Simulation summary

TiSi2 (space group Cmcm), C49 structure, axes a < c < b, in tension along [010], other stresses relaxed
functional: r2SCAN
transverse strain along [100] at 26.2% tensile strain: -3.3 %
transverse strain along [100] at 27.5% tensile strain: -3.5 %

RuSi (space group Pm-3m), under a constant hydrostatic tension of 2 GPa, in tension along [100], other stresses relaxed, stress and strain counted from the hydrostatic state
functional: r2SCAN
transverse strain ε<sub>⊥</sub> orthogonal to [010] and the load under an applied tensile strain of 1%: -0.2 %
transverse strain ε<sub>⊥</sub> orthogonal to [010] and the load under an applied tensile strain of 2.5%: -0.5 %
transverse strain ε<sub>⊥</sub> orthogonal to [010] and the load under an applied tensile strain of 5%: -1.0 %
transverse strain ε<sub>⊥</sub> orthogonal to [010] and the load under an applied tensile strain of 7.5%: -1.5 %